| Formula | Space group | Case | Functional | Remark | Result |
|---|---|---|---|---|---|
| gaseous CoCl(OH) | - | name: chloro(hydroxo)cobalt | binary-encounter-Bethe (BEB) theory on Hartree-Fock orbitals with an ωB97M-V threshold | not checked against measurements; Hartree-Fock's electronic state may differ from DFT's | peak total electron-impact ionization cross section 8.00 Å²; electron energy at the peak of the ionization cross section 84 eV |
| O on Te's site beside a vacancy of Te in the same plane in free-standing monolayer 2H-MoTe2 | - | - | rev-vdW-DF2 | such values missed their lab check | transition level above valence band (0/-1) 0.99 eV; transition level below conduction band (0/-1) 0.12 eV; transition level relative to the vacuum level (0/-1) -4.09 eV; transition level above valence band (-1/-2) 1.81 eV; transition level below conduction band (-1/-2) -0.70 eV; transition level relative to the vacuum level (-1/-2) -3.27 eV |
| N on O's site in amorphous Ga-Zn oxide (Ga:Zn = 1:5) | - | - | HISS | a learned potential made the glass; not checked against measurements, and a related check on crystals missed; a single hole may be bound too weakly | standard deviation over sites of the effective correlation energy U 0.62 eV |
| cubic Al3Sc (scandium trialuminide) | No. 221 | N bound to the Sc vacancy, N coordinated by 4 Al and 1 Sc | PBEsol on rescaled r2SCAN geometries | not checked against measurements | binding energy of interstitial N to the vacancy (positive if they attract, without zero-point energy) 0.20 eV; binding energy of interstitial N to the vacancy (positive if they attract, with zero-point energy from r2SCAN) 0.19 eV |
| α-cristobalite SiO2(101) with 4.9 F per nm² | - | ligand transfer F* + SOCl2 → Cl* + SOFCl, which hands Cl to a top Si atom (originally bonded to 3 O and 1 F), 1.63 nm² cell | RPBE//r2SCAN+rVV10 | r2SCAN+rVV10 missed its lab check on barriers | activation barrier (from the adsorbed state) 2.52 eV; transition-state energy (relative to the separated reactants) 2.76 eV; reverse barrier (from the adsorbed products) 2.11 eV; overall barrier (largest rise from any state to a later one, desorption included) 2.76 eV |
| monoclinic polymorph of HfO2 (space group P21/c) | - | in-plane lattice fixed to the polar phase's (111) plane at +3% biaxial strain, most stable orientation of this phase | r²SCAN | not checked against measurements | energy relative to the polar Pca21 film -56.9 meV per formula unit |
| rutile iridium oxide | - | - | r²SCAN | not checked against measurements | squared Drude plasma energy (along a) 18.0 eV²; squared Drude plasma energy (along c) 10.2 eV² |
| pristine am-InGaZnO4 surface | - | surface Zn atom (bonded to 3 O, and to Xe of the adsorbate; 1.9 Å below the adsorbate-free surface's top heavy atom) beside reacted XeF2 (split into Xe (on Zn) and 2 × F (on Ga)), θ = 0.86 nm⁻² | r2SCAN on r2SCAN+rVV10 geometries | one small patch, and a learned potential made the glass; other products may be lower | Bader charge of Zn (ground state) 1.29 e; Bader charge of Zn (with the core hole, counting its charge) 1.85 e |
| monoclinic zirconium dioxide | - | complex formed by F substituting for O and H in an interstitial position (F_O–H_i), charge +1, spin 1/2, on the O site with 3 Zr at a mean 2.09 Å, about C1 symmetry, nucleus: Zr with 6 O at 2.11 to 2.21 Å and 1 F at 2.23 Å, with the most spin | DD-PBE0 on HSE06 geometries | this charge is never the stable one | net spin on the atom (in its Voronoi cell) 0.388 electrons |
| pristine C54 TiSi2(001) | - | surface Si atom (bonded to Si and 3 Ti, and to O and N of the adsorbate; 0.1 Å below the adsorbate-free surface's top heavy atom) beside reacted NO (split into N (on Si and Ti) and O (on Si and Ti)), θ = 0.64 nm⁻² | r2SCAN ΔSCF on r2SCAN+rVV10 geometries | its lab check passed, but had no case like this; the thin slab distorts; the surface is metastable, as it has a lower form; other products may be lower | core-level Si 2p3/2 binding energy (from the Fermi level, calibrated to one measured line) 100.32 eV; core-level Si 2p3/2 binding-energy shift (relative to the substrate's own line) 1.35 eV; initial-state part of the Si 2p3/2 shift (relative to the substrate's own line) 0.95 eV; final-state (screening) part of the Si 2p3/2 shift (relative to the substrate's own line) 0.40 eV |
| gas-phase dissociative electron attachment e⁻ + pyrazine → C4H3N2⁻ (SMILES [c]1cnccn1) + H | - | - | CCSD(T)//ωB97X-D3(BJ) | not checked against measurements | thermochemical threshold energy at 0 K 3.32 eV |
| the aqueous cleavage of the Si-C bond of Si(OH)3-CH2NH2 (a cluster model of a low-k film, as made or after a plasma) by F⁻ | - | 3 further explicit waters, etchant at 1 mol/L, associative path | ωB97M-V/C-PCM//B3LYP-D4 | this method missed its lab check; the change with temperature is unreliable | log10 of the Eyring rate per bond in s⁻¹ (80 °C, 1 mol/L of etchant) -4.5 |